DFT results

formula; system; theory; remark; change in arsenic 3d binding energy from its perfect-crystal value [eV]
GaAs (gallium monoarsenide); Ga-O pair (Ga_As–O_As), charge -1, atom: As with 4 Ga at 2.43 to 2.48 Å, 3.9 Å from the defect; HSE06 ΔSCF on r2SCAN geometries; "such values missed their lab check; one k-point can split like atoms by about 0.3 eV"; -0.38